{"compound": "amorphous oxide of Ga and Zn in the atomic ratio 5:1", "system": "O atom (bonded to 4 Ga; 3.08 Å from the defect) at an O vacancy holding one H (charge -1; as H on metal; the missing O was bonded to 3 Ga; nearest metals Ga at 1.6 Å, Ga at 1.7 Å, Ga at 2.1 Å, Ga at 3.2 Å and Ga at 3.6 Å)", "method": "r2SCAN", "remark": "not checked against measurements; a learned potential made the glass; metals trap two of the electrons; without the cell's charged background, about 0.2 eV higher per unit of positive charge; with the core hole its sign may differ", "O 1s binding energy shift in the initial-state approximation, relative to the O mean in the pristine film [eV]": 0.74, "initial-state ΔBE(O 1s) vs. the same atom without the defect [eV]": -0.10}
{"compound": "rutile germania", "system": "Al–H defect pair (Al(Ge)–Hᵢ), charge 0, C1 symmetry", "method": "HSE06 at r2SCAN's lattice", "H-O bond distance at the defect site [Å]": 0.979, "H...O separation between the hydrogen of the defect and the closest acceptor it points towards [Å]": 1.978, "⟨d(Al–O)⟩ over 4 O neighbors of the defect Al [Å]": 1.872}
{"compound": "amorphous 3:1:2 indium-gallium-zinc oxide", "system": "In atom (bonded to 6 O; 3.76 Å from the defect) at an O vacancy holding two H (charge 0; as two H on metals; the missing O was bonded to 2 In, 1 Ga and 1 Zn; nearest metals In at 2.0 Å, In at 2.2 Å, Ga at 2.3 Å, Zn at 2.8 Å and Ga at 3.3 Å)", "method": "LAK on r2SCAN geometries", "remark": "such values missed their lab check, which had only other elements; a learned potential made the glass; includes a lasting rearrangement of the glass", "¹¹⁵In nuclear quadrupole coupling constant (C_Q) [MHz]": -298}
{"compound": "α-Al2O3", "space_group": "R-3c", "system": "Cl on O's site next to Zn on Al's site, charge +1, spin 1/2, about C1 symmetry, nucleus: Cl with 3 Al at 2.14 to 2.25 Å and 1 Zn at 2.41 Å, part of the defect, 2.7 Å from the atom with the most spin", "method": "DD-PBE0 on HSE06 geometries", "remark": "the sign means little, as η is near 1", "³⁵Cl NQCC [MHz]": 12.8}
{"compound": "one Ne atom on free-standing monolayer 1H-MoS2 with a vacancy of one Mo and three of its S neighbours (cut from the upper face)", "system": "in its physisorption well on the way out below", "method": "HSE06-D3(BJ) on r2SCAN+rVV10 geometries", "remark": "the defect has reconstructed, with an atom moved to another site", "calculated occupied–unoccupied gap at the Brillouin-zone centre (77-atom periodic sheet) [eV]": 1.44}
{"compound": "monoclinic zirconium dioxide", "space_group": "P2₁/c, no. 14", "system": "S substitutional on O (S(O)), charge +3, spin 1/2, on the O site with 3 Zr at a mean 2.09 Å, about C1 symmetry, nucleus: Zr with 6 O at 2.03 to 2.30 Å and 1 S at 2.98 Å, 2.98 Å from the atom with the most spin", "method": "DD-PBE0 on HSE06 geometries", "remark": "this charge is never the stable one; the isotropic part is numerically unsure by about 3 MHz; the isotropic part lacks core polarization", "isotropic component of the ⁹¹Zr hyperfine tensor [MHz]": -0.51}
{"compound": "second transition state (TS2) in the mechanism by which H₃PO₄ cleaves the Si–O bond of Si(OH)₃-OSi(OH)₃ (a cluster representing SiO₂) in water", "system": "no further explicit waters, etchant at 1 mol/L, associative path; at this point: Si-O breaks", "method": "B3LYP-D4/C-PCM", "remark": "the vibrations don't confirm a saddle", "interatomic distance r(Si-O) for the bond to the departing group [Å]": 2.080}
{"compound": "ferroelectric Pca2_1 Hf₀.₅Zr₀.₅O₂(001) film sandwiched between Ti-terminated TiN(111) electrodes under short-circuit conditions", "system": "8 cation planes thick, ordered alloy, rock-salt TiN strained to fit the film, abrupt single-domain model, polarization counted from cubic fluorite, with Pt in place of the metal of the electrode's first plane at its top interface, polarized toward the top interface, at the interface that the polarization points away from", "method": "r2SCAN+rVV10", "remark": "not checked against measurements; an electrode reconstructed", "number of contacts from film O to electrode Ti, normalized by interface area [per nm²]": 22.7, "length of the shortest contact between oxygen in the film and titanium in the electrode [Å]": 2.06, "avg. contact length, film O to electrode Ti [Å]": 2.15, "number of contacts from film Zr to electrode Ti, normalized by interface area [per nm²]": 12.6, "length of the shortest contact between zirconium in the film and titanium in the electrode [Å]": 2.97, "avg. contact length, film Zr to electrode Ti [Å]": 3.45}
{"compound": "zircon (ZrSiO₄)", "system": "La–N defect pair (La(Zr)–N(O)), charge 0, spin 1, about Cs symmetry, nucleus: O with 1 Si at 1.60 Å and 2 Zr at 2.14 to 2.27 Å, 2.69 Å from the atom with the most spin, mean of 2 alike", "method": "PBEsol on HSE06 geometries", "remark": "the ground state is unsure", "¹⁷O hyperfine coupling (A_xx + A_yy + A_zz)/3 [MHz]": -1.18, "anisotropic part b of the ¹⁷O hyperfine interaction (A∥ = a_iso + 2b) [MHz]": -3.93, "integrated spin magnetization in the atom's Voronoi volume [electrons]": 0.047}
{"compound": "a-HfO₂ with OH coverage of 6.7 nm⁻²", "system": "C atom (bonded to 3 H and B; one of 3 alike) of intact adsorbed BMe3, coverage 0.84 per nm²", "method": "r2SCAN ΔSCF on r2SCAN+rVV10 geometries", "remark": "not checked against measurements; one small patch, and a learned potential made the glass", "core-level C 1s binding-energy shift (relative to C bonded to 3 H and B in gaseous BMe3) [eV]": -2.43, "initial-state part of the C 1s shift (relative to C bonded to 3 H and B in gaseous BMe3) [eV]": -1.22, "final-state (screening) part of the C 1s shift (relative to C bonded to 3 H and B in gaseous BMe3) [eV]": -1.21}
{"compound": "amorphous oxide of In and Ga in the atomic ratio 2:1", "system": "In atom (bonded to 5 O; to 4 O without the defect; 3.74 Å from the defect) at an O vacancy (charge 0; the missing O was bonded to 4 In; nearest metals In at 1.7 Å, In at 1.9 Å, In at 2.3 Å, In at 2.4 Å and Ga at 3.5 Å)", "method": "r2SCAN", "remark": "such values missed their lab check, which had only other elements; a learned potential made the glass; it may ionize in a larger cell", "¹¹⁵In nuclear quadrupole coupling constant (C_Q) [MHz]": 165, "EFG asymmetry parameter η": 0.57}
{"compound": "pristine Ta(110)", "system": "surface Ta atom (bonded to H and 10 Ta, and to As of the adsorbate; 0.1 Å above the adsorbate-free surface's top heavy atom; one of 2 alike) beside reacted AsH3 (split into As (on Ta) and 3 × H (on Ta)), coverage 0.81 per nm²", "method": "PBEsol ΔSCF on r2SCAN+rVV10 geometries", "remark": "its lab check passed, but had no case like this; other products may be lower", "Ta 4f7/2 core-level binding energy relative to E_F (calibrated against one experimental peak) [eV]": 21.94, "Ta 4f7/2 CLS relative to the substrate component [eV]": 0.37}